Simulation summary

compound & symmetry & functional & resistivity at 300 K of a square wire 8 nm wide in r2SCAN [μΩ cm] \\
\hline
Mo3C2 & C2/m & r2SCAN & 97.4 \\
PbPt4Rh3O8 & R-3m & r2SCAN & 59.4 \\
LiSrCu2Sb2 & P-3m1 & r2SCAN & 42.5 \\
Y5RhAu9 & I4mm & r2SCAN & 38.0 \\
TiVOs6B16 & P-6m2 & r2SCAN & 10.8 \\
NbMoSi4 & P4/mmm & r2SCAN & 32.8 \\
Ta9W & Cmmm & r2SCAN & 19.5 \\
Sc2InN & P63/mmc & r2SCAN & 24.7 \\
LiMgPt & Cmcm & r2SCAN & 22.3 \\
MgCu6Zn5 & P-3m1 & r2SCAN & 13.7 \\
LaNiSn2 & Cmcm & r2SCAN & 39.4 \\
Zr2B2C & R-3m & r2SCAN & 34.2 \\